Simulation summary

compound & symmetry & case & functional & remark & result & observed \\
\hline
Ta$_{2}$Fe$_{3}$Co & - & slab model of the (10$\bar{1}$0) surface, slab thickness of about 12 Å, indexed in the ordered cell, Fe atoms nearest the surface replaced with Ru & HSE03 & - & theoretical band gap 0.00 eV & - \\
ZrTi2N3 & P-3m1 & Mn substituting for Ti (site 1 of 2), 25% Mn & PBEsol & - & a 3.056 angstrom; c lattice constant 14.63 angstrom; average distance from the dopant site to its 6 nearest neighbors 2.043 angstrom; relative change in mean atomic volume -2.604 % & - \\
hexagonal Zr$_{2}$Cr$_{3}$Si & P6$_{3}$/mmc & Mn$_{Cr}$ defect, site fraction 1/18 & r2SCAN+rVV10 & - & electronic DOS in a window of about ±0.4 eV centered on the Fermi energy 0.829 states/eV per atom & - \\
monoclinic LiCdI$_{3}$ & C2/m & - & HSE06+D3 & - & theoretical band gap 3.63 eV & - \\
orthorhombic Al$_{2}$AsSb & Amm2 & (110) surface plane, d$_{slab}$ = 7.7 Å & HSE06 & - & work function φ 4.48 eV & - \\
tetragonal NbSiSb & P4/nmm & - & MACE-MPA-0 (machine-learned potential) & - & second-order elastic constant C$_{44}$ 98.74 GPa; ν$_{VRH}$ 0.282; longitudinal sound velocity v$_{l}$ (polycrystalline) 6.352 km/s; transverse acoustic velocity v$_{T}$ in polycrystalline form 3.503 km/s; Debye temperature from elastic constants 437.0 K & - \\
rhombohedral Na$_{3}$InCl$_{6}$ & R3 & Mg$_{Na}$ defect (site 3 of 3), site fraction 1/9 & HSE06 & - & theoretical largest E$_{g}$ near the Fermi energy 2.752 eV; theoretical E$_{gap}$ (HOMO-LUMO) 1.190 eV; total magnetization of the cell 1 μ_B; maximum atom-resolved spin moment 0.458 μ_B & - \\
monoclinic HfTi$_{3}$C$_{2}$Si$_{2}$ & Pm & - & r2SCAN & - & a 5.345 angstrom; b lattice parameter 3.139 angstrom; c lattice constant 6.581 angstrom & - \\
filled Re3B-type V$_{3}$PN & - & - & PBEsol & - & theoretical band gap 0.00 eV & band gap 0 eV (filled Re3B type, a metal, no gap) \\
trigonal Ta$_{4}$NbMoC$_{3}$ & P3m1 & Vac$_{Ta}^{0}$ defect (site 1 of 4), 36-atom host supercell & OFR2 & - & electronic DOS in a window of about ±0.4 eV centered on the Fermi energy 0.389 states/eV per atom & - \\
CuAlSeTe & Cc & - & HSE06 & - & average volume per atom 24.7 A^3/atom & - \\
monoclinic Ga$_{5}$Al$_{3}$N$_{7}$P & Cm & Mn$_{Al}$ defect (site 2 of 3), site fraction 1/6 & HSE06 & doubtful: the moment doesn't fit the electron count, so bands are partly filled on this k-mesh & theoretical largest E$_{g}$ near the Fermi energy 1.103 eV; theoretical E$_{gap}$ (HOMO-LUMO) 0.000 eV; total magnetization of the cell 5 μ_B; maximum atom-resolved spin moment 4.403 μ_B & - \\